Calculated properties

[GGA-PBEsol] Sc2TaNbO8 [P2], neutral Nb interstitial, 24-atom cell, from the pure elements: formation enthalpy = 3.40 eV
[PET-MAD-S 1.6 (machine-learned potential)] Au2V3 [I4/mmm]: Hill-averaged shear modulus GH = 54.21 GPa, VRH Young's modulus = 145.9 GPa, elastic stiffness coefficient c11 = 221.9 GPa, elastic stiffness coefficient c12 = 123.8 GPa, elastic stiffness coefficient c13 = 133.9 GPa, elastic stiffness coefficient c33 = 193.2 GPa
[PET-OMat-S (machine-learned potential)] Al4Pt2Co [R-3m]: frequency of the lowest Γ-point optical mode (negative values denote imaginary frequencies) = 80.21 cm⁻¹
[r²SCAN] CdGeO3(001) surface [C2/c], 5.3 Å thick film: ⟨dNN⟩ = 1.824 Å, vertical distance between the film's topmost and bottommost nuclei = 4.336 Å, shortest interatomic distance d_min = 1.707 Å
[r2SCAN+rVV10] PbGeSn2Se3Te [Amm2]: theoretical density = 6.664 g cm⁻³, ⟨dNN⟩ = 2.727 Å, lattice constant a = 8.627 Å, b lattice parameter = 4.266 Å, unit-cell parameter c = 11.94 Å, mean interatomic distance between lead and its 5 nearest neighbouring atoms = 3.127 Å
[WC] D03 Mn3Si (remark: doubtful): density of states N(E) averaged over approximately EF ± 0.4 eV = 0.958 states/eV per atom, electron spin polarization in an energy window around EF = 63.92 %, highest spin magnetic moment among all atomic sites = 2.160 μB; vs measured: ordered moment 1.72 μB (DO3, for Mn, B site)
[r2SCAN+SOC] GaZn2V [P4/mmm], neutral vacant gallium site, simulation box of 32 atoms: density of states N(E) averaged over approximately EF ± 0.4 eV = 0.406 states/eV per atom
[r2SCAN+D3(BJ)] Mg2Sc3GaO8 [Cm], neutral Sc vacancy (site 3 of 3), 28-atom cell, from the pure elements (remark: doubtful: it includes the strain energy of another functional's geometry): formation enthalpy = 14.53 eV
[r2SCAN+D3(BJ)-ATM] ScYN2 [R3m], oxygen dopant on a nitrogen site (site 8 of 8), 1 out of 24 (remark: doubtful: it includes the strain energy of another functional's geometry): ΔE_sub = -3.29 eV
[mBEEF] CrRbSe2(11-20) surface [P-3m1], 5.7 Å thick film: ionisation energy = 3.77 eV
[r²SCAN] CrAgCuCs2Te4 [Cm]: theoretical density = 5.809 g cm⁻³, ⟨dNN⟩ = 2.972 Å, lattice constant a = 16.20 Å, b lattice parameter = 4.214 Å, unit-cell parameter c = 8.852 Å, lattice parameter β (conventional cell) = 108.9 deg
[PET-OMAD-S (machine-learned potential)] GaZnAg [I4mm]: formation enthalpy = -0.01 eV/atom
[HSE06+D3(BJ)] Hf4SSe3Te4 [Pm], neutral vacant selenium site (site 2 of 3), relative to the pure elements, supercell of 24 atoms (remark: doubtful: it includes the strain energy of another functional's geometry): formation enthalpy = 4.77 eV
[r²SCAN] Ag2Pd [Pnma]: lattice constant a = 7.746 Å, b lattice parameter = 2.804 Å, unit-cell parameter c = 9.187 Å, theoretical density = 10.72 g cm⁻³, ⟨dNN⟩ = 2.771 Å, shortest interatomic distance d_min = 2.763 Å
[TASK] Pt9NbZr2 [P4/mmm], neutral antisite niobium on the zirconium sublattice, simulation box of 24 atoms: density of states N(E) averaged over approximately EF ± 0.4 eV = 0.722 states/eV per atom
[r²SCAN] PtCoO2 [R-3m], Cd substituting for Co, 1 in 7: ΔE_sub = 2.77 eV
[GGA-PBEsol] Pt3La3Ge [P-1] (remark: doubtful: it relaxed to a cell whose proportions differ from the given one's by over 8%): compression modulus = 96 GPa
[r²SCAN] TiHfS4 [Imma] (remark: doubtful: the cell and its end members may not have kept one structure): ΔE_mix vs. Fd-3m TiS2 and Fd-3m HfS2 = 10.79 meV per atom
[HISS] NiPd2Te2 [Ibam]: calculated electronic band gap = 0.00 eV
[PET-OMat-S (machine-learned potential)] RhNaSe2 [R-3m], chromium dopant on a rhodium site, 1 out of 7: ΔE_sub = -0.32 eV
[HISS+SOC] Al4InSb5(100) surface [I-4m2], 6.6 Å thick film: calculated electronic band gap = 0.60 eV
[r2SCAN+D3(BJ)-ATM] KPtO6I [P312], (11-20) surface, 5.2 Å film: E_surf = 1.00 J/m^2
[r²SCAN] chalcopyrite AlCuTe2, nickel dopant on an aluminum site, 10% Ni doping: lattice constant a = 6.018 Å, unit-cell parameter c = 11.99 Å, mean distance between the dopant and its 4 nearest neighbours = 2.537 Å, ΔV_atom/V_atom = -0.926 %
[r²SCAN] PdCoLa2C [P4/mmm]: elastic stiffness coefficient c33 = 296.9 GPa, elastic stiffness coefficient c44 = 14.00 GPa, VRH Poisson's ratio = 0.340